First-principles data

compound  symmetry  method  elastic shear modulus [GPa]  elastic modulus [GPa]
tetragonal OsBeGe  P4/nmm  r²SCAN  153  369
orthorhombic NbMnB4  Immm  r²SCAN  176  420
tetragonal Cu5ZnO8  I-4m2  r²SCAN+U  67  179
Pt3B2  R-3c  r²SCAN  83  226
Ta2NiS6  P-3m1  r²SCAN+rVV10  30  76
orthorhombic Cs3WSbTe3  Pnma  r²SCAN+rVV10  5  14
CoNi2Cu  P4/mmm  r²SCAN  83  219
AlGeTe  R-3m  r²SCAN+rVV10  21  52